DFT results

According to PBE, the (010) surface of PtGe2 [Pnnm] (15.5 Å film) has a N(E) within ~0.2 eV of EF of 0.454 states/eV per atom.
At the PBE level, the (001) surface of NbH [I4/mmm] (9.8 Å film) shows a N(E) within ~0.2 eV of EF of 0.952 states/eV per atom.